Compound & Space group & Method & Result \\
\hline
ZnMnSnO4 & P4122 & r2SCAN+U & number of 3d electrons per zinc atom in filled states 9.9; Zn 3d-band center vs. VBM (occupied states) -5.57 eV; number of 3d electrons per manganese atom in filled states 5.2; Mn 3d-band center vs. VBM (occupied states) -2.33 eV; number of 5s electrons per tin atom in filled states 0.6; Sn 5s-band center vs. VBM (occupied states) -7.75 eV \\
Mg$_{3}$RhZn$_{8}$ & R3m & r²SCAN & number of 4d electrons per rhodium atom in filled states 8.8; normalized first moment of the occupied Rh 4d projected density of states about E$_{F}$ -2.09 eV; number of 3d electrons per zinc atom in filled states 10; normalized first moment of the occupied Zn 3d projected density of states about E$_{F}$ -8.02 eV \\
Ba$_{3}$Pd$_{6}$Sb$_{2}$As & P$\bar{3}$m1 & r2SCAN+rVV10 & number of 5p electrons per antimony atom in filled states 4.1; normalized first moment of the occupied Sb 5p projected density of states about E$_{F}$ -2.27 eV; number of 4s electrons per arsenic atom in filled states 1.5; normalized first moment of the occupied As 4s projected density of states about E$_{F}$ -12.27 eV; number of 4p electrons per arsenic atom in filled states 3.7; normalized first moment of the occupied As 4p projected density of states about E$_{F}$ -4.22 eV \\
Rb2CuNiO4 & Fdd2 & r2SCAN+U & number of 4p electrons per rubidium atom in filled states 6.0; Rb 4p-band center vs. VBM (occupied states) -10.43 eV; number of 3d electrons per copper atom in filled states 9.0; Cu 3d-band center vs. VBM (occupied states) -4.47 eV; number of 3d electrons per nickel atom in filled states 8.0; Ni 3d-band center vs. VBM (occupied states) -3.42 eV \\
Zr2IrGe & P21/m & r²SCAN & number of 4d electrons per zirconium atom in filled states 3.0; normalized first moment of the occupied Zr 4d projected density of states about E$_{F}$ -2.44 eV; number of 5d electrons per iridium atom in filled states 7.9; normalized first moment of the occupied Ir 5d projected density of states about E$_{F}$ -3.34 eV; number of 4s electrons per germanium atom in filled states 1.4; normalized first moment of the occupied Ge 4s projected density of states about E$_{F}$ -9.14 eV \\
RbCd$_{3}$V$_{3}$O$_{11}$ & P2$_{1}$/c & r²SCAN & number of 2p electrons per oxygen atom in filled states 4.9; O 2p-band center vs. VBM (occupied states) -2.01 eV \\
(NH$_{4}$)$_{2}$Nd$_{2}$(CO$_{3}$)(C$_{2}$O$_{4}$)$_{3}$·2H$_{2}$O & P$\bar{1}$ & r2SCAN+rVV10 & number of 2p electrons per nitrogen atom in filled states 4.2; N 2p-band center vs. VBM (occupied states) -7.32 eV; number of 1s electrons per hydrogen atom in filled states 0.4; H 1s-band center vs. VBM (occupied states) -7.43 eV; number of 5d electrons per neodymium atom in filled states 1.2; Nd 5d-band center vs. VBM (occupied states) -3.82 eV \\
C$_{6}$H$_{6}$CdN$_{8}$O$_{4}$ & C2/c & r2SCAN+rVV10 & number of 2p electrons per nitrogen atom in filled states 3.2; N 2p-band center vs. VBM (occupied states) -4.57 eV; number of 1s electrons per hydrogen atom in filled states 0.7; H 1s-band center vs. VBM (occupied states) -5.86 eV \\